First-principles data

Within r²SCAN+rVV10//rev-vdW-DF2, the reaction [CH3][N]1[Si]2[N]([CH3])[C]12[CH3]* → cyclo[C(CH3)N(CH3)SiN(CH3)]* on Ru(10-11) (remark: the same calculation in rev-vdW-DF2 missed its lab check; a bond is so stretched that an adsorbate may be little more than its pieces; the barrier may be far too high, as the path may not begin at the reactant's lowest pose; further bonds break past the saddle) is found to have an activation barrier from the adsorbed reactant of 0.64 eV.
Within r²SCAN+rVV10//rev-vdW-DF2, the reaction AlBr2Cl* → AlBrCl* + Br* on Al-terminated Al3Ta(110) (remark: the same calculation in rev-vdW-DF2 missed its lab check) is found to have an activation barrier from the adsorbed reactant of 0.51 eV and an energy of the transition state relative to the gas-phase reactant of -2.00 eV.
Within ωB97M-V/SMD//B3LYP-D4 with no outer waters, the complexation equilibrium [MoF4(H2O)2]⁻(aq) + F⁻(aq) ⇌ [MoF5(H2O)]²⁻(aq) + H2O (remark: this method missed its lab check; the method's mean absolute error on like measurements is 8.1 log units) is found to have a log10 of the binding constant at 25 °C of 10.9 and a standard Gibbs energy of reaction at 25 °C of -62.3 kJ/mol.
Within r²SCAN+rVV10, a C atom (in C12H16HfN; bonded to H, 2 C and Hf; one of 8 alike) of the adsorbed product of the step O-Hf(MeCp)2(OMe)* + NH3 → O-Hf(MeCp)2(NH2)* + MeOH (earlier: Hf(MeCp)2Me(OMe) binds at O-H and loses Me as CH4) on silanol-terminated SiO2 (α-cristobalite, (101) face) with 4.9 single ≡Si–OH sites per nm² (0.61 nm⁻² coverage) (remark: the product may have lower forms) is found to have a bond length C-H of 1.08 Å, a bond length C-C of 1.42 Å, a bond length C-Hf of 2.53 Å and a height above the adsorbate-free surface's top heavy atom of 4.1 Å.
gaseous SeCl(SH) (name: chloro(sulfanyl)selenium) was studied in r²SCAN-D4//ωB97X-D3(BJ) (remark: not checked against measurements), where its vertical ionization energy equals 9.12 eV, its adiabatic ionization energy equals 8.79 eV, its vertical electron affinity equals 0.54 eV, its adiabatic electron affinity equals 1.99 eV and its anion vertical detachment energy equals 3.24 eV.
Within rev-vdW-DF2, CH3 on Ir(111) with 1.9 preadsorbed MeCp ligands per nm² (slab cell with a surface area of 1.61 nm²) is found to have a net Bader charge on the adsorbate of -0.16 e, a work function change on adsorption of -0.06 eV and a highest harmonic wavenumber of the adsorbate of 3004 cm-1.
Within r²SCAN-D4//ωB97X-D3(BJ), the gas-phase electron-impact dissociative ionization Ni(CO)3(OH2) + e⁻ → CO⁺ + Ni(CO)2(OH2) + 2e⁻ (remark: not checked against measurements) is found to have a thermochemical threshold energy at 0 K of 15.21 eV.
Within rev-vdW-DF2, the reaction Ti(N(CH3)2)2Cl* → Ti(N(CH3)2)Cl* + N(CH3)2* on Si-terminated C49-TiSi2(021) (axes a < c < b) (remark: this method puts whole depositions too far uphill) is found to have a reaction energy (each species adsorbed separately) of -0.55 eV.
ferroelectric Pca21-phase HfO2 with uncompensated V_O (1.56% of O sites) (epitaxial (111) film, in-plane biaxial strain of +2%, Hf32O63 supercell) was studied in r²SCAN (remark: not checked against measurements), where its mean static permittivity (at fixed strain) equals 24.2, its static permittivity normal to the film (at fixed strain) equals 22.3, its mean optical permittivity equals 4.86, its static permittivity along the long axis a (at fixed strain) equals 20.4, its static permittivity along b (at fixed strain) equals 26.5 and its static permittivity along the polar axis c (at fixed strain) equals 25.6.
wz-AlN with a cation-site Sc concentration of 29.2% (zero stress, single Al34Sc14N48 SQS, homogeneous polarization switching via the nonpolar h-BN-like phase) was studied in GGA-PBEsol (remark: the same calculation in r2SCAN+rVV10 missed its lab check; real films switch at far lower fields), where its intrinsic coercive field from the path's steepest slope (forward) equals 11.5 MV/cm and its intrinsic coercive field from the path's steepest slope (backward) equals 11.4 MV/cm.
A substitutional N dopant in diamond (C) (minimum-energy configuration at every charge state) was studied in HSE, where its change in formation energy at a hydrostatic volume change of -1.5% (charge +1, Fermi level at the valence band top) equals -14 meV, its change in formation energy at a hydrostatic volume change of +1.5% (charge +1, Fermi level at the valence band top) equals 14 meV, its change in formation energy at -2% biaxial strain in the (001) plane in the most favourable orientation (charge +1, Fermi level at the valence band top) equals 106 meV, its change in formation energy at +2% biaxial strain in the (001) plane in the most favourable orientation (charge +1, Fermi level at the valence band top) equals 280 meV, its change in formation energy at -1% strain under uniaxial stress along [110] in the most favourable orientation (charge +1, Fermi level at the valence band top) equals 43 meV and its change in formation energy at +1% strain under uniaxial stress along [110] in the most favourable orientation (charge +1, Fermi level at the valence band top) equals 70 meV.
the gas-phase dissociative ionization e⁻ + Si(NH2)(NMe2)3 → Si(NH2)(NMe2)2 + NMe2⁺ + 2 e⁻ was studied in ωB97M-V//ωB97X-D3(BJ) (remark: not checked against measurements; a ground state's spin is unsure; the ion is taken intact, though it has a lower isomer), where its thermochemical threshold energy at 0 K equals 13.14 eV.
Within HISS, an O dangling bond backed by a single Al near the interface of amorphous Al2O3 deposited on monolayer MoS2 (0.3 Å into the amorphous Al2O3 from interface 2, Fermi level at the VBM of monolayer MoS2, against H2 molecules) (remark: one site in one model; includes a wider rearrangement of the stack; the carrier is trapped on other atoms nearby; not converged with the cell's size; not checked against measurements) is found to have a formation energy from the H-passivated site (charge 0) of 2.67 eV.
InAs (F-43m) with Mg on 3.12% of the In sites (5.6×10²⁰ cm⁻³) (periodic array of neutral dopants, at the undoped r2SCAN+rVV10 lattice, no spin-orbit coupling) was studied in LAK on r²SCAN geometries (remark: the same calculation in HSE06 missed its lab check), where its rise of the absorption edge equals 0.409 eV, its optical effective mass of the holes equals 0.505 m_e and its unscreened plasma energy equals 1.23 eV.
Within HSE06 ΔSCF on r²SCAN+rVV10 geometries, a C atom (in C3H12HfN3; bonded to 3 H and C) of the adsorbed product of the step N-Hf(NH2)(NEtMe)2* + NH3 → N-Hf(NH2)2(NEtMe)* + HNEtMe (earlier: Hf(NEtMe)4 binds at N-H and loses NEtMe as HNEtMe, then NH3 replaces the grafted group's NEtMe with NH2, releasing HNEtMe) on β-Si3N4 (0001) with surface densities of 6.0 nm⁻² for NH2 and 6.0 nm⁻² for NH (0.67 nm⁻² coverage) (remark: not checked against measurements; the product may have lower forms) is found to have a core-level C 1s binding-energy shift (relative to C bonded to 3 H and C in gaseous Hf(NEtMe)4) of -1.62 eV.
the reaction in which HF2⁻, accompanied by NH4⁺, splits the Si–N bond of the silicon nitride model fragment SiF3-NHSiH3 in an aqueous medium (associative mechanism, 3 additional explicit waters, preformed etchant complex at 1 mol/L) was studied in ωB97M-V/SMD//B3LYP-D4 (remark: this method missed its lab check; the vibrations don't confirm a saddle), where its Gibbs energy of the first transition state relative to the separated reactants (Si-F forms, 25 °C) equals 29.9 kJ/mol.